formula & system & theory & remark & ¹¹⁵In NQCC (C_Q) [MHz] \\
\hline
amorphous In-Ga-Zn oxide (In:Ga:Zn = 4:1:1) & In atom (bonded to 5 O; 3.90 Å from the defect) at an O vacancy holding one H (charge -1; as H on metal; the missing O was bonded to 2 In, 1 Ga and 1 Zn; nearest metals Zn at 1.8 Å, In at 1.8 Å, Zn at 2.5 Å, In at 2.7 Å and In at 3.5 Å) & LAK on r2SCAN geometries & such values missed their lab check, which had only other elements; a learned potential made the glass; it may ionize in a larger cell; metals trap two of the electrons, and in HSE06 such forms are almost never as stable as charge +1 & -220 \\